compound & symmetry & functional & formation energy referenced to the F$\bar{4}$3m phases of CdS and CdSe [meV/atom] \\
\hline
ordered CdSe$_{0.5}$S$_{0.5}$ & P$\bar{4}$m2, no. 115 & PET-OMAD-S+D3(BJ) (machine-learned potential) & 4.638 \\
ordered CdSe$_{0.25}$S$_{0.75}$ & P$\bar{4}$3m, no. 215 & vdW-DF2 & 5.156 \\